## Sc2HfGe2 (space group P4/mbm), (100) surface, 14.2 Å film
r2SCAN meta-GGA results
density of states within about 0.2 eV of the Fermi level: 1.049 states/eV per atom

## (100)-oriented orthorhombic Ti₄Al surface (space group Imma, no. 74), 8.8 Å film
HSE06 hybrid DFT results
density of states within about 0.2 eV of the Fermi level: 0.929 states/eV per atom

## Ta3Mo8 (space group C2/m), (110) surface, 8.3 Å film
SG4 results
density of states within about 0.2 eV of the Fermi level: 0.808 states/eV per atom

## La2RuFeSi4 (space group Amm2), (010) surface, 4.2 Å film
HSE06 hybrid DFT results
density of states within about 0.2 eV of the Fermi level: 0.294 states/eV per atom

## (112̄0)-oriented rhombohedral Ti₂Ru₄PtAl₃ surface (space group R3m, no. 160), 6.4 Å film
DFT (PBEsol) results
density of states within about 0.2 eV of the Fermi level: 0.670 states/eV per atom

## BaZnSn2 (space group Cmcm), (001) surface, 7.1 Å film
HSE12s results
remark: doubtful
density of states within about 0.2 eV of the Fermi level: 0.471 states/eV per atom

## (101̄0)-oriented hexagonal Mg₃La₃Pt₂Pd surface (space group P6̄2m, no. 189), 19.8 Å film
r2SCAN+SOC results
density of states within about 0.2 eV of the Fermi level: 0.770 states/eV per atom

## (100)-oriented tetragonal CoAu₂Zn₅ surface (space group I4/mmm, no. 139), 5.9 Å film
r2SCAN meta-GGA results
density of states within about 0.2 eV of the Fermi level: 0.381 states/eV per atom

## (100)-oriented orthorhombic BaSr₂RhO₅ surface (space group Immm, no. 71), 5.7 Å film
r2SCAN meta-GGA results
density of states within about 0.2 eV of the Fermi level: 0.255 states/eV per atom
spin polarisation near the Fermi level: -82.52 %
largest spin moment on one atom: 1.283 μB

## (100)-oriented monoclinic Sc₃SiSe surface (space group P2₁/m, no. 11), 14.9 Å film
DFT (PBEsol) results
density of states within about 0.2 eV of the Fermi level: 1.143 states/eV per atom

## ScHfP2 (space group I41/amd)
HSE06 hybrid DFT results
density of states within about 0.2 eV of the Fermi level: 0.284 states/eV per atom

## Y5GaAl4 (space group P4/mmm)
DFT (PBEsol) results
density of states within about 0.2 eV of the Fermi level: 0.355 states/eV per atom

## (101̄0)-oriented trigonal In₂AlAs₃ surface (space group P3̄m1, no. 164), 16.9 Å film
r2SCAN meta-GGA results
density of states within about 0.2 eV of the Fermi level: 0.350 states/eV per atom

## (110)-oriented tetragonal Sc₅Ru₄Au surface (space group P4/mmm, no. 123), 9.1 Å film
DFT-LDA results
density of states within about 0.2 eV of the Fermi level: 0.848 states/eV per atom

## (110)-oriented tetragonal ordered Mg₀.₅Zn₀.₅Zr₂ surface (space group P4/mmm, no. 123), 8.9 Å film
r2SCAN meta-GGA results
density of states within about 0.2 eV of the Fermi level: 1.095 states/eV per atom

## (112̄0)-oriented hexagonal Hf₄AuZnC₂ surface (space group P6̄m2, no. 187), 8.1 Å film
r2SCAN+SOC results
density of states within about 0.2 eV of the Fermi level: 0.544 states/eV per atom